Formula, Symmetry, Case, Method, Remark, Result
monoclinic gallium oxide, -, "pair made of Al on the Ga site and an O interstitial, charge +1, spin 1/2, on the Ga site with 6 O at a mean 2.00 Å, about C1 symmetry, nucleus: O with 3 Ga at 1.84 to 1.94 Å, 2.61 Å from the atom with the most spin", r2SCAN on HSE06 geometries, -, quadrupole coupling eQVzz/h of ¹⁷O 5.33 MHz; net spin on the atom (in its Voronoi cell) 0.032 electrons
rhodium, Fm-3m, "freestanding 3.08 nm thick membrane with (111) surface orientation, made, number of atomic layers N = 14", DFT-r2SCAN, "magnetic here, unlike the bulk, perhaps spuriously; functionals differ widely on its moments", density of states at the Fermi level 1.30 states/(eV atom)
gas-phase dissociative electron attachment e⁻ + FeMe → Fe + CH3⁻, -, -, ωB97M-V//ωB97X-D3(BJ), not checked against measurements, thermochemical threshold energy at 0 K 1.85 eV
HCHO/Co(0001), -, -, rev-vdW-DF2, this method missed its lab check on binding energies, harmonic free energy of adsorption at 10 Pa (200 °C) 0.15 eV; harmonic free energy of adsorption at 10 Pa (300 °C) 0.40 eV; harmonic free energy of adsorption at 10 Pa (400 °C) 0.66 eV
amorphous Ga-Zn mixed oxide with a molar Ga-to-Zn ratio of 5:1, -, "Ga atom (neighbours O at 1.83, 1.85, 1.87 and 1.89 Å; nearest metal Ga at 3.07 Å; 4.64 Å from the defect) at an O vacancy (charge +1; the missing O was bonded to 3 Ga; nearest metals Ga at 1.8 Å, Ga at 1.9 Å, Ga at 2.5 Å, Zn at 3.1 Å and Ga at 3.4 Å)", LAK on r2SCAN geometries, not checked against measurements; a learned potential made the glass; the isotropic part lacks core polarization; this form is never the stable one in HSE06, isotropic ⁶⁹Ga hyperfine coupling 55.7 MHz; principal ⁶⁹Ga hyperfine value (smallest in size) 52.5 MHz; principal ⁶⁹Ga hyperfine value (middle in size) 52.6 MHz; principal ⁶⁹Ga hyperfine value (largest in size) 62.1 MHz
tetragonal (P42/nmc) ZrO2 with N on 1.56% of the anion sites and F on 1.56% of the anion sites, -, fully relaxed Zr32O62NF supercell, r2SCAN+rVV10, not checked against measurements, Hill bulk modulus 191 GPa; Hill shear modulus 75 GPa
"aqueous cleavage of the Si-H bond of SiH-H on an edge of a ten-atom cage cut from silicon and capped with H, as on a (100) face (a cluster model of silicon) by HF2⁻", -, "microsolvated by 3 extra waters, 1 mol/L etchant, associative route", r2SCAN-D4/SMD//B3LYP-D4, "this method missed its lab check; a structure keeps a stray imaginary mode; the vibrations don't confirm a saddle; B3LYP-D4 and ωB97M-V disagree, so the saddle may be misplaced", "Gibbs energy barrier at 25 °C (largest rise from the reactants or any minimum reached first) 107.7 kJ/mol; log10 of the Eyring rate per bond in s⁻¹ (25 °C, 1 mol/L of etchant) -6.1"
a free-standing (101) film of 8 cation layers cut from polar orthorhombic (Pca21) Hf0.5Zr0.5O2, -, "polar axis c, Hf and Zr in alternate planes, 1×2 cell, with 1 × (OH⁻ added on the positive face and H⁺ added on the negative face) per 74 Å² cell", one-shot HSE06 on r2SCAN+rVV10 orbitals and geometries, not checked against measurements; sensitive to the arrangement of H; the k-mesh can miss a band edge, "electron affinity (from the bulk band edge, polarization's positive face) 1.21 eV; electron affinity (from the bulk band edge, polarization's negative face) 1.90 eV"